First-principles data

titanium platinum telluride (TiPtTe4) in No. 164 / BEEF-vdW / theoretical electronic band gap 0.00 eV